MgHg2ZnO4 (Cm) was studied in SCAN (remark: doubtful: it includes the strain energy of another functional's geometry), where its E_form equals -1.24 eV per atom.
Within r2SCAN, Mg2Sr3BaP4 (Cm, no. 8) is found to have an E_form of -1.21 eV per atom.
Within WC, NbTaHf2SiGe (C2/c, no. 15) (remark: doubtful: it includes the strain energy of another functional's geometry) is found to have an E_form of -0.67 eV per atom.
Within OFR2, V7Ge (Pm-3, no. 200) is found to have an E_form of -0.19 eV per atom.
Ga2In4Sb5As (P3m1, no. 156) was studied in PET-OMat-S (machine-learned potential), where its E_form equals -0.13 eV per atom.
CdZnSSe (Pmc21, no. 26) was studied in PET-MAD-S 1.6 (machine-learned potential), where its E_form equals -0.87 eV per atom.
BiMgSbF8 (Cm, no. 8) was studied in LDA (remark: doubtful: it includes the strain energy of another functional's geometry), where its E_form equals -2.87 eV per atom.
Within AM05, Ga2AgAu2Sc (P-3m1, no. 164) is found to have an E_form of -0.48 eV per atom.
Cu4PtBa (P-6m2, no. 187) was studied in LDA (remark: doubtful: it includes the strain energy of another functional's geometry), where its E_form equals -0.12 eV per atom.
Within PBEsol, PdKRbBr4 (Pmmm, no. 47) is found to have an E_form of -1.30 eV per atom.
ZnAgAsO4 (I-4, no. 82) was studied in MACE-MPA-0 (machine-learned potential), where its E_form equals -1.23 eV per atom.
Within r2SCAN, LaGe2NbO8 (I-4m2, no. 119) is found to have an E_form of -2.42 eV per atom.
Ga5Al3Sb4As4 (Amm2) was studied in PET-OMAD-S (machine-learned potential), where its E_form equals -0.21 eV per atom.
VMnInBr6 (P312, no. 149) was studied in optB86b-vdW (remark: doubtful: it includes the strain energy of another functional's geometry), where its E_form equals -1.02 eV per atom.
Within LDA, RbCsTl2BrCl3 (Pm) (remark: doubtful: it includes the strain energy of another functional's geometry) is found to have an E_form of -1.52 eV per atom.
ZnTiSc2C (P4/mmm, no. 123) was studied in HSE06, where its E_form equals -0.53 eV per atom.